DFT results

1. V_O–S pair near the orthorhombic Hf0.5Zr0.5O2(100)/amorphous SiO2 heterointerface, 0.7 Å beyond interface 1, inside orthorhombic Hf0.5Zr0.5O2: HSE06 (remark: one site in one model; this method missed its lab check) trap energy above the o-Hf0.5Zr0.5O2 valence band maximum, +2/0 transition 2.54 eV